Simulation summary

Crystal, Symmetry, System, Functional, Remark, γ_surf [J/m2]
Ti3Co2Ga3, P-62m, "(10-10) surface, 17.1 Å film", r2SCAN+rVV10, -, 2.74
SrMnSi, P4/nmm, "(100) surface plane, 7.9 Å thick layer", HSE06, doubtful: it includes the strain energy of another functional's geometry, 1.18
NaAlSe2, C2/m, "(001) surface plane, 5.6 Å thick layer", PBEsol, -, 0.51
strontium orthogermanate, Fddd, "(010) surface plane, 10.4 Å thick layer", PBEsol, -, 0.97